According to rev-vdW-DF2, Ru(CH2C(CH)CH2) adsorbed on Al-terminated RuAl(100) precovered with 1.9 tmm per nm² (1.07 nm² cell, tmm: trimethylenemethane) has a shortest bond from adsorbate Ru to surface Al of 2.48 Å, a shortest bond from adsorbate Ru to surface Ru of 2.98 Å, a shortest bond from adsorbate C to surface Al of 2.13 Å, a Ru-C bond length within the adsorbate of 2.06 Å and a longest C-C bond length within the adsorbate of 1.46 Å.